Computed values

Compound  System  Theory  Remark  Isotropic C-13 hyperfine coupling of the atom with the most spin at charge state -1 [MHz]
SiO2/4H-SiC(1-100) interface with one nearby Si atom replaced by C  2.0 Å into the 4H-SiC from interface 1, at a site bonded to 4 C  HSE06  one site in one model; this method missed its lab check  133.0